{"formula": "KHCl2", "sg": "I4/mcm", "xc": "LAK", "heat of formation [eV per atom]": -1.49}
{"formula": "Rh3CuTi4", "sg": "P4/mmm", "xc": "DFT-PBEsol", "heat of formation [eV per atom]": -0.58}
{"formula": "RbSbO2", "sg": "C2/c", "xc": "DFT-r2SCAN", "heat of formation [eV per atom]": -1.63}
{"formula": "CaMgAu2Si (calcium magnesium gold silicide)", "sg": "I-4m2", "xc": "MACE-MPA-0 (machine-learned potential)", "heat of formation [eV per atom]": -0.55}
{"formula": "TaSnSe2", "sg": "P-6m2", "xc": "DFT-r2SCAN", "heat of formation [eV per atom]": -0.68}
{"formula": "La2PSe", "sg": "R-3m", "xc": "DFT-HSE06", "remark": "doubtful: it includes the strain energy of another functional's geometry", "heat of formation [eV per atom]": -2.09}
{"formula": "In3AlN3P", "sg": "P3m1", "xc": "DFT-r2SCAN", "heat of formation [eV per atom]": -0.26}
{"formula": "LaY2ZrO (lanthanum yttrium zirconium oxide)", "sg": "P4/mmm", "xc": "SCAN", "heat of formation [eV per atom]": -1.23}
{"formula": "BaAg3In intermetallic", "sg": "I4mm", "xc": "rev-vdW-DF2", "heat of formation [eV per atom]": -0.23}
{"formula": "Lu6Pb3O2 (lutetium lead oxide)", "sg": "I4/mmm", "xc": "MACE-MPA-0 (machine-learned potential)", "heat of formation [eV per atom]": -1.38}
{"formula": "ScAgZnAl", "sg": "F-43m", "xc": "DFT (LDA)", "heat of formation [eV per atom]": -0.41}
{"formula": "Mg4S2SeTe", "sg": "Amm2", "xc": "DFT-HSE06", "heat of formation [eV per atom]": -1.36}
{"formula": "La2TaNbO8 (lanthanum tantalum niobium oxide)", "sg": "Cm", "xc": "DFT-r2SCAN", "heat of formation [eV per atom]": -3.45}
{"formula": "Cu2InAlS4 (copper indium aluminum sulfide)", "sg": "I-4", "xc": "DFT (LDA)", "remark": "doubtful: it includes the strain energy of another functional's geometry", "heat of formation [eV per atom]": -0.74}
{"formula": "TaVN", "sg": "P31m", "xc": "rSCAN", "remark": "doubtful: it includes the strain energy of another functional's geometry", "heat of formation [eV per atom]": -1.02}
{"formula": "SrMg5Pd2 intermetallic", "sg": "Immm", "xc": "DFT-HSE06", "heat of formation [eV per atom]": -0.49}